DFT results

compound & system & functional & remark & (+2/0) charge transition level above the a-Al2O3 VBM [eV] & conduction band minimum of amorphous Al2O3 minus the (+2/0) charge transition level [eV] & (+2/0) charge transition level above the a-SiO2 VBM [eV] & conduction band minimum of amorphous SiO2 minus the (+2/0) charge transition level [eV] \\
\hline
an O vacancy near the interface of amorphous Al2O3 on amorphous SiO2 & 4.1 Å into the amorphous Al2O3 from interface 2, at a site bonded to 3 Al & HSE06 & one site in one model; includes a wider rearrangement of the stack; not converged with the cell's size; an unsure charge correction; a lower structure may be missing; this method missed its lab check & 4.22 & 1.22 & 4.71 & 2.77 \\